Simulation summary

With DFT-r2SCAN, we obtain for a hydrogen interstitial complexed with a nitrogen interstitial (H(i)–N(i)) in monoclinic HfO2 (space group P21/c, #14) (spin-polarized, total moment 1 μB at charge state +1 and 0 μB at charge state 0, not the lowest-energy structure but a metastable one at charge state 0) (remark: one charge is never the lowest (negative U); the host also self-traps holes; such barriers missed their lab check, and real ones can be far lower) a nonradiative hole capture barrier in the Marcus approximation, charge state 0 before capture of 0.00 eV.